Calculated properties

rhombohedral Au2InPdSb2 (No. 160) was studied in HSE06 hybrid DFT, where its formation energy equals -0.12 eV/atom. Within revTPSS, orthorhombic V5Ge (No. 65) (remark: doubtful: it includes the strain energy of another functional's geometry) is found to have a formation energy of -0.24 eV/atom. cubic ordered Zn0.75Cd0.25O (No. 221) was studied in DFT (PBEsol) (remark: doubtful: the cell and its end members may not have kept one structure), where its energy of mixing from ZnO and CdO in the Fm-3m structure equals 91.15 meV/atom. Within DFT-LDA, orthorhombic Hf2TiRu3Al6 (No. 44) is found to have a formation energy of -0.53 eV/atom.